MgV$_{2}$Mo$_{2}$S$_{8}$ (Imm2) by r2SCAN => magnetic moment per atom 0.00 μ_B/atom
CaLaPt$_{2}$P$_{2}$ (P-6m2), spin-orbit: if heavy by the Boltzmann equation for a metal (r2SCAN, scaled by Ziman's formula, with PBEsol's spin-orbit correction) => phonon-limited electrical resistivity at 77 K from the Ziman formula 3.71 uOhm cm